When AlTaRuCo5 [Pmm2, No. 25] is calculated with MACE-MPA-0 (machine-learned potential), the isotropic shear modulus μ (Hill approximation) is 76.29 GPa, the Hill-averaged Young's modulus is 202.9 GPa, the VRH Poisson's ratio is 0.330, the longitudinal sound speed in the polycrystalline material is 5.419 km s⁻¹, the transverse sound velocity v_t of the polycrystalline aggregate is 2.731 km s⁻¹ and the Debye temperature Θ_D from the average sound velocity is 395.5 K.

When TaNb3C2N2 [I4/mmm, No. 139] is calculated with vdW-DF-cx, the calculated band gap is 0.00 eV.

When Ti4Co5Ni [P4/mmm, No. 123] is calculated with PBE, the calculated band gap is 0.00 eV.

When BaCaZr2O6 [P4/mmm] (on the lattice of SrCaZr2O6) is calculated with PBE (remark: doubtful), the hole effective mass (harmonic mean over directions) is 1.244 m0.

When Sr2PbSnO6 [I4/m] (at 6 GPa) is calculated with mBJ, the calculated lowest direct band-gap energy E_dir is 2.202 eV.

We ran PBE on ordered Zr0.5Ti0.5N [R-3m, No. 166] (-3.6% [11-20] uniaxial strain) and found that its average transverse strain is 0.938 %.

We ran PBE on CaSnO2 [R3m, No. 160] and found that its calculated band gap is 1.83 eV.

We ran PET-OMAD-S (machine-learned potential) on CaCu5-type SrCu5 ((0001) biaxial strain, ε_∥ = -3%, ε_⊥ = 0) and found that its lowest zone-centre optic mode frequency (negative when imaginary) is 78.92 1/cm.

We ran SevenNet-0 (machine-learned potential) on BaNbMnSb2 [I-4m2] (remark: without LO-TO splitting) and found that its maximum zone-center phonon frequency (no LO-TO splitting) is 152 1/cm.

When InGaAsBi [Pmm2, No. 25] (under biaxial strain of +2.4% in the (100) plane) is calculated with WC, the density of states N(E) averaged over approximately E_F ± 0.2 eV is 0.188 states/eV per atom.

When CsVMo2O8 [P-3m1, No. 164] (strained +1.5% in shear between [11-20] and [0001]) is calculated with PBEsol, the largest local spin magnetic moment μ_spin is 1.517 Bohr magnetons, the strain energy is 0.213 meV/atom and the shear stress τ is 0.275 GPa.

When NbCoCu [Imma, No. 74] (under biaxial strain of +0.8% in the (001) plane) is calculated with PBEsol, the longest Cu bond length in the first coordination shell is 2.384 Å and the lattice strain perpendicular to the (001) planes is -0.829 %.